Calculated properties

| Compound | Space group | System | Method | Remark | net magnetic moment μ [Bohr magnetons per atom] |
|---|---|---|---|---|---|
| CoGeO3 | C2/c | - | GAM | - | 0.6 |
| Mn2Rh3Ge | Cmmm | (0 1 0) surface, 6.4 Å thin film | r2SCAN meta-GGA | - | 1.6 |
| Co3NiPt4 | I4/mmm | - | DFT (PBEsol) | - | 1.0 |
| VCu8 | I4/mmm | - | r2SCAN meta-GGA | not the ground state | 0.3 |
| TiRuFeAl | F-43m | (1 1 0) surface, 8.4 Å thin film | DFT-LDA | - | 0.2 |
| FeIr2Ni8 | C2/m | (1 0 0) surface, 12.3 Å thin film | DFT (PBEsol) | - | 0.8 |
| CoCu2Al2 | I4mm | - | r2SCAN meta-GGA | - | 0.2 |
| Tl2ReCl6 | Fm-3m | (1 1 1) surface, 22.5 Å thin film | HSE06 hybrid DFT | not the ground state | 0.3 |